{"formula": "(110) Nb2O3 surface", "sg": "C2/c", "case": "top layer O, then O and Nb", "xc": "r²SCAN", "mean in-plane tensile surface stress [N/m]": -0.3}
{"formula": "Y2Ru2Si2C", "sg": "C2/m", "case": "(20-1) surface, ending in YSi over Ru", "xc": "r²SCAN", "mean in-plane tensile surface stress [N/m]": 1.3}
{"formula": "MoMn2B4", "sg": "Immm", "case": "(112) surface, ending in B over MnB", "xc": "r²SCAN", "mean in-plane tensile surface stress [N/m]": 3.9}
{"formula": "(011) Ti4MgN5 surface", "sg": "Immm", "case": "top layer a half layer of Mg, then N", "xc": "r²SCAN", "mean in-plane tensile surface stress [N/m]": 2.1}
{"formula": "Ta6MoIr", "sg": "I4/mmm", "case": "(001) surface, ending in half a plane of MoIr over 2 Ta", "xc": "r²SCAN", "mean in-plane tensile surface stress [N/m]": 1.6}
{"formula": "BaLaSi2", "sg": "Cmcm", "case": "(021) surface, ending in La over Si", "xc": "r²SCAN", "mean in-plane tensile surface stress [N/m]": 1.2}
{"formula": "(100) Ti5O2 surface", "sg": "C2/c", "case": "top layer Ti, then O, Ti, Ti and Ti", "xc": "r²SCAN", "mean in-plane tensile surface stress [N/m]": 1.2}
{"formula": "(010) InNaK2Sb2 surface", "sg": "Cmce", "case": "top layer K, then Sb", "xc": "r2SCAN+rVV10", "mean in-plane tensile surface stress [N/m]": 0.3}
{"formula": "(0001) Al2SrGe2 surface", "sg": "P-3m1", "case": "top layer a half layer of Sr, then Ge", "xc": "r²SCAN", "mean in-plane tensile surface stress [N/m]": 0.2}
{"formula": "(01-12) IrCo3Zr2 surface", "sg": "R-3m", "case": "top layer a half layer of Co, then Zr", "xc": "r²SCAN", "mean in-plane tensile surface stress [N/m]": 2.1}
{"formula": "(101) Ta2ZrN surface", "sg": "P4/nmm", "case": "top layer Zr, then Ta", "xc": "r²SCAN", "mean in-plane tensile surface stress [N/m]": 3.2}
{"formula": "(10-11) Ti10Si7 surface", "sg": "P-31m", "case": "top layer Ti, then Si", "xc": "r²SCAN", "mean in-plane tensile surface stress [N/m]": 2.6}
{"formula": "(110) rock salt EuS surface", "case": "top layer EuS, then EuS", "xc": "r2SCAN+rVV10", "mean in-plane tensile surface stress [N/m]": 0.5}
{"formula": "(111) Al3Ga2O8 surface", "sg": "C2/m", "case": "top layer O, then O and Al", "xc": "r²SCAN", "mean in-plane tensile surface stress [N/m]": 1.5}
{"formula": "(101) tetragonal MoBaO4 surface", "case": "top layer Ba, then O", "xc": "r²SCAN", "mean in-plane tensile surface stress [N/m]": 0.1}
{"formula": "(110) Ag2SiS3 surface", "sg": "Cmc2_1", "case": "top layer 2 S, then Si", "xc": "r²SCAN", "mean in-plane tensile surface stress [N/m]": -0.2}